First-principles data

PBEsol ΔSCF on r²SCAN+rVV10 geometries gives a surface In atom (bonded to 5 O, and to N of the adsorbate; 0.9 Å below the adsorbate-free surface's top heavy atom; one of 2 alike) beside intact adsorbed Hf(NEtMe)4 on bare (111) surface of cubic bixbyite In$_2$O$_3$ (coverage 0.56 per nm²) (remark: its lab check passed, but had no case like this; its calibration, in a metal, may not carry over) an In 3d5/2 binding energy (referenced to the vacuum level of the adsorbate-free surface, calibrated to one measured line) of 449.35 eV.